Simulation summary

Compound, Space group, System, Functional, Remark, Formation energy [eV]
Ta2NbWS8, #156, "neutral sulfur vacancy (site 8 of 8), 48-atom supercell, elemental reference states", PET-OMat-S (machine-learned potential), doubtful: it includes the strain energy of another functional's geometry, 3.52
Hf2AgZn2, P4/mbm, "neutral Ag vacancy, 30-atom cell, from the pure elements", HSE06, doubtful: it includes the strain energy of another functional's geometry, 2.21
Ga8As7Sb, #6, "neutral arsenic-on-gallium antisite defect (site 4 of 8), 32-atom supercell, elemental reference states", r2SCAN+D3(BJ), doubtful: it includes the strain energy of another functional's geometry, 2.20
Hf3Ta2NbC6, #2, "neutral hafnium vacancy (site 1 of 2), 24-atom supercell, elemental reference states", r2SCAN, -, 6.61
La2Pd4Ga3Al, P-4m2, "neutral Pd vacancy (site 3 of 3), 30-atom cell, from the pure elements", MS0, doubtful: it includes the strain energy of another functional's geometry, 2.54
Sb4Se3Te3, -, "neutral antimony vacancy (site 1 of 4) in a sheet, 20-atom supercell, elemental reference states", r2SCAN, -, 1.92
La9In3C2, #164, "neutral indium-on-lanthanum antisite defect (14-fold site), 28-atom supercell, elemental reference states", PBEsol, -, 0.97
SrAlSiN3, P21, "neutral Al-on-Sr antisite, 48-atom cell, from the pure elements", HSE06, doubtful: it includes the strain energy of another functional's geometry, 2.30
InGaSb2, #21, "neutral gallium vacancy (site 2 of 2), 36-atom supercell, elemental reference states", WC, doubtful: it includes the strain energy of another functional's geometry, 0.75
Sr2Pd4Ga3Al, #115, "neutral palladium-on-gallium antisite defect (4-fold site), 40-atom supercell, elemental reference states", rev-vdW-DF2, doubtful: it includes the strain energy of another functional's geometry, 0.45
Au2AgAl, P4/mmm, "neutral Al-on-Au antisite, 32-atom cell, from the pure elements", PBEsol, -, 0.32
TiSn3S6Te2, P3m1, "neutral Te interstitial, 36-atom cell, from the pure elements", PET-OMat-S (machine-learned potential), doubtful: it includes the strain energy of another functional's geometry, 1.82
HfAuAg, #107, "neutral silver vacancy, 27-atom supercell, elemental reference states", rev-vdW-DF2, doubtful: it includes the strain energy of another functional's geometry, 1.09
Y2Pd3CuGa4, #115, "neutral palladium vacancy (5-fold site), 30-atom supercell, elemental reference states", PET-MAD-S 1.6 (machine-learned potential), doubtful: it relaxed to a cell whose proportions differ from the given one's by over 8%, 1.22
MgHgZn2Te4, #156, "neutral magnesium vacancy, 32-atom supercell, elemental reference states", PBEsol, -, 3.10
Y6CSe5, C2/m, "neutral Se vacancy (site 2 of 3), 36-atom cell, from the pure elements", HSE06, doubtful: it includes the strain energy of another functional's geometry, 4.39
TiMo5Pt2, #115, "neutral hydrogen interstitial defect, 32-atom supercell, elemental reference states", PET-MAD-S 1.6 (machine-learned potential), -, 0.02
Zr6BiSb, #200, "neutral bismuth-on-antimony antisite defect, 32-atom supercell, elemental reference states", r2SCAN+SOC, doubtful: it includes the strain energy of another functional's geometry, 0.92
Ta5Cr, #65, "neutral chromium vacancy, Ta-rich limit, 24-atom supercell", r2SCAN, -, 2.83
W3VS5Se3, Pm, "neutral Se vacancy (site 1 of 3), 24-atom cell, from the pure elements", r2SCAN+rVV10, -, 3.17
Hf5NbN6, P-6m2, "neutral H interstitial, 48-atom cell, from the pure elements", PET-OMAD-S (machine-learned potential), -, 0.45
Cs2IrFCl5, #107, "neutral native fluorine interstitial, 36-atom supercell, elemental reference states", vdW-DF-cx, doubtful: it includes the strain energy of another functional's geometry, -0.92
K7TaAs4, #31, "neutral arsenic vacancy (6-fold site), 24-atom supercell, elemental reference states", LDA, doubtful: it includes the strain energy of another functional's geometry, 3.43
Zn8S3Se3Te2, #156, "neutral selenium-on-tellurium antisite defect (site 1 of 2), 48-atom supercell, elemental reference states", vdW-DF3-opt1, doubtful: it includes the strain energy of another functional's geometry, -0.79
CaSb2S4, P1, "neutral S vacancy (site 5 of 8), 28-atom cell, from the pure elements", PBEsol, -, 1.14
Nb4GaTe6Se2, Imm2, "neutral Te-on-Se antisite, 26-atom cell, from the pure elements", PBEsol, -, 0.79
CsRu2As2, #139, "neutral native ruthenium interstitial, 25-atom supercell, elemental reference states", r2SCAN, -, 3.14
Zr3C2Si, #194, "neutral oxygen interstitial defect, 36-atom supercell, elemental reference states", optPBE-vdW, doubtful: it includes the strain energy of another functional's geometry, -3.08
Ba2MgP2, #72, "neutral native magnesium interstitial, 30-atom supercell, elemental reference states", r2SCAN, -, 1.88
IrPdZnSn, #119, "neutral tin vacancy, 32-atom supercell, elemental reference states", SOGGA11, -, 1.61
Sr3PbTe4, P4/mmm, "neutral Pb vacancy, 32-atom cell, from the pure elements", PBEsol, -, 2.67
Hf4Zr3C7, #160, "neutral hafnium vacancy (site 2 of 4), 42-atom supercell, elemental reference states", r2SCAN, -, 9.90